With PBE0, we obtain for Sc3In2GaN6 (R3) (remark: doubtful: it includes the strain energy of another functional's geometry) a mixing enthalpy with respect to P3m1 ScInN2 and P3m1 ScGaN2 of -7.856 meV per atom.